DFT results

crystal & symmetry & case & method & remark & formation energy [eV/atom] \\
\hline
Co2Pd2Fe & R3m & - & PET-OMat-S (machine-learned potential) & - & 0.0 \\
trigonal GePbCSn & No. 156 & - & DFT (PBEsol) & - & 0.7 \\
Pt3NiTe4 & R3m & - & DFT (PBE) & doubtful: it includes the strain energy of another functional's geometry & -0.2 \\
orthorhombic TiTa$_2$Si$_6$ & No. 21 & - & DFT (PBE) & - & -0.5 \\
orthorhombic YInAlN$_3$ & No. 44 & - & PET-OMat-S (machine-learned potential) & - & -0.8 \\
BeZn2SSe2 & P3m1 & - & PET-OMat-S (machine-learned potential) & - & -0.7 \\
TbGaAs & P-6m2 & - & MACE-MPA-0 (machine-learned potential) & - & -0.7 \\
GaSbSe3 & - & sheet & RPBE & doubtful: it includes the strain energy of another functional's geometry & -0.2 \\
rhombohedral Bi$_2$FeAlO$_6$ & No. 146 & - & DFT (PBEsol) & not the ground state & -1.7 \\
InCuGa2O4 & P-6m2 & - & r2SCAN meta-GGA & doubtful: it includes the strain energy of another functional's geometry & -1.6 \\
hexagonal Ta$_3$S$_4$ & No. 176 & - & SevenNet-l3i5 (machine-learned potential) & - & -1.1 \\
monoclinic MnVAs$_2$Br$_2$ & No. 6 & - & DFT (PBEsol) & - & -0.3 \\
MoSnS4 & - & sheet & PET-OMat-S (machine-learned potential) & - & -0.4 \\
monoclinic In$_3$Ga$_5$Sb$_8$ & No. 6 & - & PET-OMAD-S (machine-learned potential) & - & -0.1 \\
tetragonal LaAuSb$_2$ & No. 129 & - & MACE-MPA-0 (machine-learned potential) & - & -0.8 \\
monoclinic Sc$_5$InN$_6$ & No. 12 & - & MACE-MPA-0+D3(BJ) (machine-learned potential) & - & -1.7 \\
cubic B$_4$N$_3$P & No. 215 & - & DFT (PBEsol) & - & -0.6 \\
orthorhombic CrVO4 & Cmcm & - & r2SCAN meta-GGA & not the ground state & -2.5 \\
Hf3Nb2CN4 & R-3m & - & DFT (PBEsol) & - & -1.5 \\
CuPt-ordered InGaSb$_2$ & - & - & MACE-MPA-0 (machine-learned potential) & - & -0.1 \\
WMo3Se4Te4 & Pm & - & rev-vdW-DF2 & - & -0.4 \\
rhombohedral SrAl$_2$ZrO$_6$ & No. 155 & - & DFT (PBEsol) & doubtful: it includes the strain energy of another functional's geometry & -3.1 \\
W2STe3 & P-3m1 & - & rev-vdW-DF2 & - & -0.2 \\
orthorhombic TaW$_3$ & No. 65 & - & LAK & - & 0.0 \\